Calculated properties

| formula | symmetry | functional | result |
|---|---|---|---|
| triclinic Ca4Al3CrSiBO14 | No. 1 | HSE06 hybrid DFT | size of the largest magnetic moment inside any chromium atomic sphere 1.48 Bohr magnetons |
| SrRu2B2 | I4/mmm | r2SCAN meta-GGA | mean Bader atomic volume of strontium 19.5 Å³; mean Bader atomic volume of ruthenium 19.6 Å³; mean Bader atomic volume of boron 12.6 Å³ |
| Mg2HgF6 | P-31m | HSE06 hybrid DFT | calculated bandgap energy 5.01 eV |
| orthorhombic CrFe2Zn | No. 35 | r2SCAN meta-GGA | V_zz at the Cr nucleus -2.83 ×10²¹ V/m²; chromium electric field gradient (EFG) asymmetry parameter 0.80; Cr quadrupolar coupling constant C_Q (absolute value) 10.3 MHz; frequency of the uppermost Cr NQR line 5.66 MHz; V_zz at the Zn nucleus -3.54 ×10²¹ V/m²; zinc electric field gradient (EFG) asymmetry parameter 0.42 |
| monoclinic RbMnNpS4 | No. 11 | r2SCAN+rVV10 | calculated insulating-spin bandgap 2.29 eV |
| tetragonal ScRh4Zn8 | No. 139 | r2SCAN meta-GGA | small-sphere absorption in water over the 400–700 nm range 20 μm²/μm³; small-sphere absorption in water over the 700–1350 nm range 6.2 μm²/μm³ |
| triclinic C6H6N4O4 | No. 2 | r2SCAN+rVV10 | electron band mass 5.50 mₑ |
| triclinic Cu3GaV4O14 | No. 1 | HSE06 hybrid DFT | calculated bandgap energy 0.18 eV |
| EuYGe2O7 | C2 | HSE06 hybrid DFT | calculated minimum direct band gap 3.60 eV |
| Rb2KCuO2 | Pnnm | r2SCAN meta-GGA | number of electrons in occupied 2p states per O atom 5.3; VBM-referenced center of mass of the occupied O 2p partial DOS -2.16 eV |
| tetragonal YTaCo4B4 | No. 123 | r2SCAN meta-GGA | rigidity modulus 147 GPa; modulus of elasticity 356 GPa; Poisson's ratio (μ) 0.21; theoretical density 8.62 g/cm^3; K 200 GPa; universal elastic anisotropy index 0.26 |
| monoclinic CaCrOTe2 | No. 12 | r2SCAN meta-GGA | O quadrupolar coupling constant C_Q (absolute value) 1.95 MHz; frequency of the uppermost O NQR line 0.585 MHz |